Calculated properties

At the r2SCAN+rVV10 level, Gd dopant on the Hf site at the 180° (100) domain wall in orthorhombic Pca2_1 Hf0.5Zr0.5O2 (with the tetragonal pattern reversed and the polar layers in register, cations ordered in planes that alternate along c, charge -1, defect at (0, 0, 0) of the non-polar parent's cell, one defect per 51 Å² of wall) shows a distance from Gd to its nearest bonded neighbour at the lowest-energy domain-wall site of 2.17 angstrom, a Bader charge of Gd at its most stable site at the domain wall of 2.20 e, a shortest Gd bond length in the preferred domain of 2.17 angstrom and a net Bader charge of Gd in the lower-energy domain of 2.20 e.